| formula | symmetry | case | method | remark | result |
|---|---|---|---|---|---|
| the reaction CH2* → CH* + H* on Al/Ni-terminated NiAl(110) | - | - | harmonic transition-state theory on RPBE//rev-vdW-DF2 | - | log10 of the forward rate constant in s⁻¹ (200 °C) 10.5; log10 of the forward rate constant in s⁻¹ (300 °C) 11.0; log10 of the forward rate constant in s⁻¹ (400 °C) 11.3; log10 of the backward rate constant in s⁻¹ (300 °C, per site at unit coverages) 7.8 |
| non-crystalline TiO$_{2}$ with 4.1 surface OH groups per square nanometer | - | reaction O-H* + MoCl5 → O-MoCl4* + HCl at a full inhibitor layer of trimethoxy(propyl)silane (bound by Si(nPr)(OMe)3 + H* → SiC5H13O2* + CH4O; 2.0 per nm²), less one molecule per cell,, A = 1.46 nm², P = 10 Pa | transition-state theory on rev-vdW-DF2//r2SCAN+rVV10 | not checked against measurements; one patch of a glass that a learned potential made; with estimated vibrations | Arrhenius activation energy of the reaction from the adsorbed state (400 °C) 1.12 eV; log10 of the rate constant of the reaction from the adsorbed state in s⁻¹ (400 °C) 4.8; log10 of the reverse rate constant in s⁻¹ (400 °C) 8.9; log10 of the reaction probability per collision (400 °C) -3.2 |
| gaseous SnF(OH)2 | - | name: fluorodihydroxotin | ωB97M-V without VV10//ωB97X-D3(BJ) | - | dipole moment 2.35 D |
| Al$_{0.67}$Sc$_{0.33}$N, layered hexagonal, buckling suppressed by constraint, Lu dopant on 4.17% of cation sites | - | no applied stress, one SQS realization with cell contents Al$_{30}$Sc$_{16}$Lu$_{2}$N$_{48}$ | DFT-LDA | not checked against measurements | lattice constant a 3.429 Å; lattice constant c 4.266 Å |
| gas-phase reaction Mg(OMe)2 + NH3 → Mg(NH2)(OMe) + MeOH | - | - | ωB97M-V//PBE0-D3(BJ) | not checked against measurements; the saddle lies below the separated products; the reactants first form a complex; the barrier from the reactants' complex may be much higher | activation enthalpy at 298 K (one step, from separated reactants) -33.5 kJ/mol; Gibbs energy of activation at 298 K and 1 bar (one step, from separated reactants) 6 kJ/mol; Gibbs energy of activation at 500 K and 1 bar (one step, from separated reactants) 33 kJ/mol; Gibbs energy of activation at 700 K and 1 bar (one step, from separated reactants) 59 kJ/mol |
| gas-phase cleavage of B(SH)$_{3}$⁺ into B(SH)$_{2}$ and SH with charge retention on SH | - | - | ωB97M-V//ωB97X-D3(BJ) | not checked against measurements | dissociation energy at 0 K 5.12 eV |
| gas-phase reaction Rh(MeCp)(chd) → Rh(chd) + MeCp | - | chd: 1,3-cyclohexadiene | a collision-limit estimate on PBE0-D3(BJ) with Lindemann falloff | not checked against measurements; a structure keeps a stray imaginary mode | log10 of an upper bound on the rate constant in s⁻¹ (300 °C, in 100 Pa of N2) -18.0 |
| the aqueous cleavage of the In-N bond of In(OH)2(H2O)-NHIn(OH)2(H2O) (a cluster model of InN) by HF2⁻ | - | 3 further explicit waters, etchant at 1 mol/L, a path on which the metal first binds the new group | B3LYP-D4/C-PCM | this method missed its lab check; the metal has fewer neighbors than in many solids, so may react far more easily than its film; the metal may hold too few waters; ωB97M-V's barriers on metals are below measured ones; forms with a further bridge, which can be much lower, were left out | Gibbs energy rise at 25 °C (between the two points that set ωB97M-V's barrier) 76.1 kJ/mol |
| non-crystalline InGaZnO$_{4}$ | - | one H2 molecule, at rest in the lowest-energy site of one cell, centered 2.01 Å from the nearest atom of the pristine glass, shortest contact H–Zn 2.00 Å | r2SCAN+rVV10 | a learned potential made the glass; for the intact gas, which may also react with the glass | Bader charge of the molecule 0.01 e; bond length in the molecule 0.765 Å; largest displacement of an atom of the glass 0.12 Å; strain energy of the glass 0.04 eV |
| clean TiN(100) | - | O atom (bonded to C, and to Ti of the surface; O-C 1.18 Å, O-surface Ti 2.25 Å; one of 2 alike) of intact adsorbed tricarbonyl(1,3-cyclohexadiene)ruthenium, coverage 0.86 × 10¹⁴ cm⁻² | PBEsol ΔSCF on r2SCAN+rVV10 geometries | not checked against measurements | core-level O 1s binding-energy shift (relative to O bonded to C in gaseous Ru(chd)(CO)3, after adding the adsorbate-free surface's work function) -2.97 eV |
| Ni(OH)$_{4}$(H$_{2}$O)$_{2}$²⁻ ion in water solution | - | octahedral triplet, two unpaired electrons | B3LYP-D4/C-PCM with 12 explicit outer waters | - | mean bond length from Ni to hydroxide 2.082 Å; mean bond length from Ni to water 2.227 Å; number of hydrogen bonds donated to the outer waters 6; number of hydrogen bonds accepted from the outer waters 9 |
| gaseous InH2(OEt)⁻ | - | doublet, anion of: ethoxodihydridoindium | ωB97X-D3(BJ) | - | shortest In-H distance (center to ligand) 1.781 Å; longest In-H distance (center to ligand) 1.793 Å; In-O distance 2.098 Å; H-In-H angle 115 degrees; H-In-O angle 104 degrees |
| the gas-phase abstraction Pt(MeCp)(CH3)3 + Cl → Pt(cyclo[C(CH2)CHCHCHCH])(CH3)3 + HCl | - | - | PBE0-D3(BJ)//ωB97X-D3(BJ) | the same calculation in ωB97M-V missed its lab check on transition metals' reaction enthalpies | reaction enthalpy at 298 K -52.9 kJ/mol |
| bare Ru(0001) | - | reaction SiH3(NiPr2) → SiH2(NiPr2)* + H* (SiH3(NiPr2) = (diisopropylamino)silane) at a full inhibitor layer of aniline (bound by aniline → C6H6N* + ½ H2; 1.9 per nm²), 1.57 nm² cell, gas at 10 Pa | transition-state theory on r2SCAN+rVV10 | not checked against measurements; with estimated vibrations | log10 of the prefactor of the reaction from the adsorbed state in s⁻¹ (250 °C) 13.1; log10 of the rate constant of the reaction from the adsorbed state in s⁻¹ (250 °C) 13.0 |
| ZrNiGa | P-62m, #189 | after r2SCAN structural relaxation | HSE06 + Boltzmann transport with a constant mean free path | the same calculation in r2SCAN missed its lab check; so anisotropic that a polycrystal's value can lie far from the mean; numerically unsure, as it hardly conducts in one direction | ordinary weak-field Hall coefficient at 295 K (negative if electron-like) (field along a) -0.611 ×10⁻¹⁰ m³/C; ordinary weak-field Hall coefficient at 295 K (negative if electron-like) (field along c) 49.3 ×10⁻¹⁰ m³/C; ordinary weak-field Hall coefficient at 295 K (negative if electron-like) (averaged over directions) 16.0 ×10⁻¹⁰ m³/C |
| vapor-phase oxidative addition (OA) step RhCl(PF3) + SiH4 → RhH(SiH3)Cl(PF3) | - | - | transition-state theory with Eckart tunneling on CCSD(T)//ωB97X-D3(BJ) | the same calculation in ωB97M-V missed its lab check on rates; needs a change of spin, so may be far slower; may be far slower at low pressure; a path in another spin may be far faster; its basis overbinds saddles with such heavy atoms, so the barrier is probably too low | log10 of the rate constant in cm³ molecule⁻¹ s⁻¹ (100 °C, triplet path, high-pressure limit) -18.7; log10 of the rate constant in cm³ molecule⁻¹ s⁻¹ (200 °C, triplet path, high-pressure limit) -17.4; log10 of the rate constant in cm³ molecule⁻¹ s⁻¹ (300 °C, triplet path, high-pressure limit) -16.5; log10 of the rate constant in cm³ molecule⁻¹ s⁻¹ (400 °C, triplet path, high-pressure limit) -15.8 |
| bond scission of adsorbed BF$_{3}$ that gives BF$_{2}$* and F* on iridium (211) | - | - | r2SCAN+rVV10//rev-vdW-DF2 | the same calculation in rev-vdW-DF2 missed its lab check | activation barrier from the adsorbed reactant 0.29 eV; energy of the transition state relative to the gas-phase reactant -0.08 eV |
| antiparallel bilayer of SnSe2 on GaSe sliding from AbbA BaC to AbbA CbA stacking | - | stacking listed bottom to top, anions in uppercase, layers strained to a common in-plane lattice constant | r2SCAN+rVV10 | not checked against measurements; the shear stress is rough | peak interlayer shear stress (out of AbbA CbA stacking) 296 MPa |
| wurtzite AlN with Zn on 25% of the cation sites and Hf on 25% of the cation sites | - | stress-free, one quasi-random Al24Zn12Hf12N48 cell, single domain | r2SCAN+rVV10 | not checked against measurements | piezoelectric constant e33 2.94 C/m²; piezoelectric constant e31 -0.58 C/m²; piezoelectric constant e15 -0.28 C/m²; piezoelectric constant e31,f of a clamped film -2.46 C/m² |
| Ge4Se3S | P-1 | As on S's site, an ordered alloy | DD-RSH-CAM | this method missed its lab check | highest stable charge 0.00 e; lowest stable charge -1 e |
| parallel bilayer of WS2 on MoS2 in AbA AbA stacking | - | stacking listed bottom to top, anions in uppercase, layers strained to a common in-plane lattice constant | rev-vdW-DF2 | not checked against measurements | electrostatic potential step (vacuum above minus below) 15.6 mV |
| hydroxylated monoclinic HfO2(-111), with 2.3 terminal OH and 2.3 bridging OH per nm² | - | band of the bend of OH bonded to two Hf (the lower in wavenumber of 2 such; 2 modes per cell) at the reacting site before the step OH* + EtSH → SEt* + H2O, 1.3 nm² cell | GGA-PBEsol | not checked against measurements | infrared intensity (per cell, field normal to the surface) 44 km/mol |
| solid Al2(NEt2)2(tBu)2Cl2 | - | hypothetical molecular solid isotypic with the gallium analogue, P-1, Z(primitive) = 1 | rev-vdW-DF2 | this method missed its lab check on differences between like compounds; melting and decomposition are ignored; this method overstates metal-organics' vapor pressures, on average over tenfold; this functional's sublimation energies depend on the pseudopotentials | log10 of the vapor pressure in Pa (25 °C) -6.6; log10 of the vapor pressure in Pa (150 °C) 0.4; log10 of the vapor pressure in Pa (200 °C) 2.2; log10 of the vapor pressure in Pa (250 °C) 3.6; sublimation temperature at a vapor pressure of 1 Torr 472 K |
| Sn-doped GaAs (F-43m, 3.4×10²⁰ cm⁻³, 1.56% of Ga sites substituted) | - | neutral dopants in a periodic supercell, undoped r2SCAN lattice parameters, without SOC | LAK on r2SCAN geometries | not checked against measurements | shift on doping of the lowest level into which the conduction band edge splits -0.057 eV; spectral weight of the lowest level into which the conduction band edge splits 91 %; shift on doping of the second-lowest level into which the conduction band edge splits 0.139 eV; spectral weight of the second-lowest level into which the conduction band edge splits 7 % |